Computed values

| formula | system | theory | remark | relaxed depth of the Cl that stays below the host's highest atom, negative above it [Å] | post-relaxation number of broken bonds between the remaining slab atoms |
|---|---|---|---|---|---|
| reconstructed β-Si3N4(0001) without any termination | one impact of a neutral 5 eV Cl atom, normal incidence, impact line 1.78 Å from a N atom 0.8 Å below the top and 0.46 Å from a Si atom 1.9 Å below the top, slab at 0 K | RPBE molecular dynamics | not checked against measurements; one trajectory, not a mean | -1.2 | 0.00 |